First-principles data

With r2SCAN+D4, we obtain for CuC2NH2Br [P-1] a ρ_calc of 3.25 g/cm^3 and an E_hull (compound itself excluded from the hull) of 208 meV per atom.

With HSE06 hybrid DFT, we obtain for BaAl2Te4 [P2/m] a theoretical E_gap of 2.38 eV.